reaction cyclo[C(C(C)(CH2))CCC(CH2)CHCH]* → cyclo[C(CH2)CCCCHCH]* + CH2CC* on Ru(10-15)
functional: harmonic transition-state theory on rev-vdW-DF2
remark: this method missed its lab check on barriers
log10 of the forward rate constant in s⁻¹ (200 °C): -1.6
log10 of the forward rate constant in s⁻¹ (300 °C): 1.1
log10 of the forward rate constant in s⁻¹ (400 °C): 2.9
log10 of the backward rate constant in s⁻¹ (300 °C, per site at unit coverages): 4.6